When an ordered substitutional alloy with Mo occupying 1/16 of the Ru sites in Ru in P63/mmc, No. 194 (neutral Ru15Mo cell of symmetry P-6m2, in tension along [0001], other stresses relaxed) is calculated with DFT-r2SCAN, the interatomic distance for the most elongated Ru–Ru neighbor pair under 0% tensile strain is 2.641 Å, the interatomic distance for the most elongated Ru–Ru neighbor pair under 1% tensile strain is 2.656 Å, the interatomic distance for the most elongated Ru–Ru neighbor pair under 2.5% tensile strain is 2.680 Å, the interatomic distance for the most elongated Ru–Ru neighbor pair under 5% tensile strain is 2.722 Å, the interatomic distance for the most elongated Ru–Ru neighbor pair under 7.5% tensile strain is 2.765 Å and the interatomic distance for the most elongated Ru–Ru neighbor pair under 8.8% tensile strain is 2.787 Å.